With r2SCAN+rVV10//rev-vdW-DF2, we obtain for the reaction Ni(tmeda)* → Ni(CH3N(CH3)CH2CHN(CH3)CH3)* + H* on Al/Ni-terminated NiAl(110) (tmeda: tetramethylethylenediamine) (remark: the same calculation in rev-vdW-DF2 missed its lab check; the barrier may be too low, as DFT didn't follow the whole path) a forward barrier Ea,fwd, referenced to the adsorbed reactant of 1.19 eV.
Calculations on the reaction [C6H6N]* + TiCl4 → Cl* + [C6H6N]TiCl3 at a full inhibitor layer of aniline (bound by aniline + OH* → C6H6N* + H2O; 2.7 per nm²) on a-TiO2 slab with 4.1 surface OH per nm² (1.46 nm² cell, gas at 10 Pa) with transition-state theory on optB88-vdW//r2SCAN+rVV10 (remark: not checked against measurements; a lower path may exist; from a constrained structure, not a true saddle; one patch of a glass that a learned potential made; the products lie above the transition state; the top may be a constrained point on the way into the layer; with estimated vibrations) yield a lg(k/s⁻¹) for the reaction starting from the adsorbed state, 250 °C of 0.0.
Calculations on the B–H complex (B(Ge)–H(i)) in zinc-blende GeSi (F-43m) (an ordered alloy, charge -1, spin 1/2, about C3v symmetry, nucleus: Si with 4 Ge at 2.40 Å, 8.09 Å from the atom with the most spin, mean of 3 alike) with r2SCAN on HSE06 geometries (remark: this charge is never the stable one; probably depends on the cell's size; the isotropic part lacks core polarization) yield a ²⁹Si isotropic hf coupling (Axx + Ayy + Azz)/3 of -20.0 MHz and an anisotropic HF interaction constant b for ²⁹Si (defined by A∥ = a + 2b) of -0.79 MHz.
With ωB97M-V/SMD//B3LYP-D4 with no outer waters, we obtain for the aqueous conversion of [Zn(C2O4)(H2O)4] (octahedral, singlet, ligand bound by 2 carboxyl O) to [Zn(C2O4)(H2O)3] (trigonal bipyramidal, singlet, ligand bound by 2 carboxyl O) (balanced by liquid water; ligand, in any protonation state: oxalate) (remark: not checked against measurements) a standard free energy change ΔG° at 25 °C of 1.7 kJ/mol.
Calculations on planar-constrained hexagonal h-Al0.75Sc0.25N with 8.33% of the cations replaced by Y (clamped to the wurtzite phase's (0001) plane at 0% biaxial strain, one quasi-random Al32Sc12Y4N48 cell) with r2SCAN+rVV10 (remark: not checked against measurements) yield a lattice constant a of 3.284 Å and a c-axis length of 4.567 Å.
With r2SCAN on HSE06 geometries, we obtain for the Si–vacancy complex (Si(Hf)–V(Hf)) in monoclinic HfO2 (charge -3, spin 1/2, about C1 symmetry, nucleus: O with 4 Hf at 2.13 to 2.24 Å, 2.75 Å from the atom with the most spin) an e²qQ/h for ¹⁷O of -0.59 MHz and a Voronoi atomic spin population ρ of 0.018 electrons.
With r2SCAN+rVV10, we obtain for the band of the As-H stretch of AsH2 bonded to Si (2 modes per cell) at the reacting site after the step AsH3(g) → AsH2* + H* (at the two atoms of one dimer (bare Si and bare Si)) on clean Si(001)-2×1 (2.4 nm² cell) (remark: the product may have lower forms) an average length of the bonds undergoing the stretching vibration of 1.526 Å and a Cartesian force constant of the bonded pair projected onto the bond axis of 16.2 eV/Å².
With r2SCAN with semicore states, we obtain for an O atom (bonded to 4 Zn at 1.92 to 1.97 Å) in amorphous ternary oxide containing gallium and zinc in a mole ratio of 1 to 5 (defect-free, quenched sample 2) (remark: such values missed their lab check; a learned potential made the glass; the sign means little, as η is near 1) a ¹⁷O quadrupolar coupling constant C_Q of 1.59 MHz.